Computed values

* MgIn6Bi2 (C2/c): r2SCAN+rVV10 EFG V_zz (Mg) -1.18 ×10²¹ V/m², electric field gradient asymmetry η at the magnesium nucleus 0.93, magnitude of the Mg quadrupole coupling constant 5.66 MHz, max. NQR freq. (Mg) 1.51 MHz, EFG V_zz (Bi) -27.5 ×10²¹ V/m², electric field gradient asymmetry η at the bismuth nucleus 0.37
* monoclinic Ti3NbCo (C2/m): r2SCAN EFG V_zz (Nb) 2.85 ×10²¹ V/m², electric field gradient asymmetry η at the niobium nucleus 0.74, magnitude of the Nb quadrupole coupling constant 22.1 MHz, max. NQR freq. (Nb) 3.51 MHz, EFG V_zz (Co) -1.40 ×10²¹ V/m², electric field gradient asymmetry η at the cobalt nucleus 1
* orthorhombic K2SnHCl5 (Cmc21): r2SCAN+rVV10 EFG V_zz (Sn) -7.08 ×10²¹ V/m², electric field gradient asymmetry η at the tin nucleus 0.35, EFG V_zz (H) 2.20 ×10²¹ V/m², electric field gradient asymmetry η at the hydrogen nucleus 0.03, magnitude of the H quadrupole coupling constant 0.152 MHz, max. NQR freq. (H) 0.115 MHz
* triclinic La3ZnGe (P-1): r2SCAN EFG V_zz (Zn) -3.90 ×10²¹ V/m², electric field gradient asymmetry η at the zinc nucleus 0.43, magnitude of the Zn quadrupole coupling constant 11.5 MHz, max. NQR freq. (Zn) 3.33 MHz, EFG V_zz (Ge) -2.93 ×10²¹ V/m², electric field gradient asymmetry η at the germanium nucleus 0.26